Calculated properties

Q: What does PBEsol give for monoclinic ordered ZnSn$_{0.25}$Ge$_{0.75}$O$_{3}$ [Cm] (remark: doubtful: it includes the strain energy of another functional's geometry)?
A: The energy of mixing from ZnGeO3 and ZnSnO3 in the Ibam structure is 1.656 meV/atom.

Task: estimate the rev-vdW-DF2 result for Ge3SSeTe [P3m1, #156].
Answer: mean electron effective mass 0.33 m_e